crystal  symmetry  system  theory  remark  result
Al₃CuIn₃Ge₂  P-62m  -  r2SCAN  -  mean atomic volume 19.3 Å³/atom
Cd2SnO4  Pbam  Co substituting for Cd, 1 in 8  HSE06  -  calculated HOMO-LUMO energy gap ΔEHL 1.886 eV; net spin magnetic moment per cell 3 μB; largest atomic spin magnetic moment 2.727 μB
Sn₃Si₃Ge₈  Cm  -  r2SCAN  -  average distance d_avg from Sn to the 4 nearest atoms 2.615 Å; average distance d_avg from Si to the 4 nearest atoms 2.445 Å
In₂Pt₃Sb  Cmcm  -  HISS  -  DOS near EF (about ±0.4 eV) 0.295 states/eV per atom
Cu₂GeTe₃  Cm  palladium incorporated on the copper sublattice, 1 out of 10  r2SCAN  -  ΔE_sub 0.07 eV
HfTaSe  P4/nmm  -  optB86b-vdW  -  DOS near EF (about ±0.4 eV) 0.575 states/eV per atom
HfS3  P21/m  Au substituting for S (site 1 of 3), 1 in 24  r2SCAN+D3(BJ)  -  ΔE_sub 1.49 eV
AlGa₅P₃Sb₃  Pmm2  neutral phosphorus vacancy (site 3 of 3), 24-atom host supercell, chemical potentials taken from the elemental phases  PET-OMat-S (machine-learned potential)  -  formation energy E_f 2.88 eV
Cu₅CoTi₆  C2/m  -  PBEsol  -  ΔEf -0.12 eV/atom
AlPtRhMn (110)  F-43m  d_slab = 8.6 Å  WC  -  DOS near EF (about ±0.2 eV) 0.470 states/eV per atom; DOS spin polarization near EF 2.44 %; largest atomic spin magnetic moment 3.788 μB
Al₅NiFe₄ (110)  P4/mmm  d_slab = 6.1 Å  MACE-MPA-0 (machine-learned potential)  -  γ_surf 1.81 J/m^2
In₃Ag₂ (100)  P4/mbm  d_slab = 3.7 Å  vdW-DF-cx  doubtful: it includes the strain energy of another functional's geometry  γ_surf 0.83 J/m^2